CuAl (101̄)/AlN (101̄0) interface | r2SCAN+rVV10 (remark: this method failed a lab check: work of separation) | interface separation energy 1.99 J/m²
Ta₃N₅ (001) with a Cd (0001) overlayer | r2SCAN+rVV10 with HSE06 band edges (remark: this method failed a lab check: a barrier's change between two metals on one substrate) | Schottky barrier height for electrons 0.411 eV | Schottky barrier height for holes 1.82 eV
Mg₃Zn₃In₂N₂S₆ [Pca2₁, No. 29] | DFT-r2SCAN | crystal density 3.84 g cm⁻³ | signed distance to the hull of all other phases (positive above) 50 meV/atom | atomization energy per atom 3.57 eV per atom
ThN (100)/SrO (100) interface, coincidence cell 2 | r2SCAN+rVV10 (remark: this method failed a lab check: work of separation) | interface separation energy 0.629 J/m²